DFT results

rev-vdW-DF2 predicts that a sheet of BN [Fmm2] (number of layers: 2) has an E_vac − E_CBM of 1.8 eV. Experimentally, BN (cubic, F-43m) has an electron affinity of -0.3 eV.
PBEsol gives the (010) Ni3Te2 surface [P2_1/m] (7.5-Å-thick slab) a work function of 4.7 eV.
PBEsol predicts that a neutral O vacancy in anatase TiO2 [I41/amd] (30-atom cell) has a mean radial displacement of the defect's first coordination shell (positive outward) of 0.212 Å and a max. displacement of host atoms of 0.216 Å.
MACE-MPA-0 (machine-learned potential) predicts that a neutral vacancy on the nitrogen sublattice in cubic ScN (32-atom host supercell, N-rich regime) has a defect formation enthalpy ΔHf of 3.3 eV.
HSE06 gives a neutral sulfur antisite on the molybdenum site in a sheet of MoW2S6 (36 atoms/cell) an E_vac − E_CBM of 4.7 eV.
HSE06@PBE predicts that the (110) Na4H3F surface [P4/mmm] (4.7-Å-thick slab) has a calculated smallest direct gap of 4.165 eV.
PBEsol gives substitutional arsenic on the sulfur site in ordered PbS0.5Se0.5 [R-3m] (substituted fraction x = 1/7) an a-axis length of 4.248 Å, a lattice parameter c of 20.75 Å, a mean distance between the dopant and its 6 nearest neighbours of 2.951 Å and a change in cell volume per atom of -0.048 %.
HSE06@PBE predicts that the (001) γ-LiAlO2 surface (6.3-Å-thick slab) has an ionisation energy of 7.7 eV.
r2SCAN+rVV10 predicts that substitutional mercury on the gallium site in a sheet of GaAlO3 (substituted fraction x = 1/7) has a net spin magnetisation per cell of 1 Bohr magnetons and a largest local spin magnetic moment μ_spin of 0.149 Bohr magnetons.
HSE06@PBE gives TaNbO5 [Pmn2_1] a calculated smallest direct gap of 4.568 eV.
LDA predicts that the (110) NiSi surface [Pmmn] (8.8-Å-thick slab) has a γ_surf of 1.3 J m⁻².
PBE+D3(BJ) gives a sheet of WV2MoO10 [P-4] (number of layers: 2) a largest local spin magnetic moment μ_spin of 0.901 Bohr magnetons.